1. Ru(tmm)(CO)3 adsorbed on Ru(10-15) precovered with 2.4 tmm per nm², 1.69 nm² cell, tmm: trimethylenemethane: RPBE//rev-vdW-DF2 (remark: the same calculation in rev-vdW-DF2 missed its lab check on clean surfaces; a ligand is bound by another atom than usual; it may split as it lands) weakening of adsorption relative to the clean surface (positive if weaker) 3.22 eV
2. SiH3SiH2 adsorbed on Si-terminated Mo3Si(110) precovered with 8.9 Cl per nm², 1.35 nm² cell: RPBE//rev-vdW-DF2 (remark: the same calculation in rev-vdW-DF2 missed its lab check on clean surfaces; the layer rearranges into a higher form than its reference, and a lower one may exist; an adsorbate has partly split) weakening of adsorption relative to the clean surface (positive if weaker) 2.99 eV
3. SiH₃SiHSiH₃* on CoSi₂(111) (Si-terminated) with 9.0 Cl per nm² pre-adsorbed, surface cell area 1.12 nm²: r²SCAN+rVV10//rev-vdW-DF2 (remark: the same calculation in rev-vdW-DF2 missed its lab check on clean surfaces; the layer rearranges into a higher form than its reference, and a lower one may exist; a bond is so stretched that an adsorbate may be little more than its pieces; an adsorbed state may be short-lived; may include a further rebuilding of the surface; the clean surface was searched harder than the layer) weakening of adsorption relative to the clean surface (positive if weaker) 2.71 eV
4. Si2Cl6 adsorbed on Ni/Si-terminated NiSi(111) precovered with 1.9 (Cp) per nm², 1.54 nm² cell: rev-vdW-DF2 (remark: this method missed its lab check on clean surfaces; the clean surface's cell may differ in width) weakening of adsorption relative to the clean surface (positive if weaker) -0.13 eV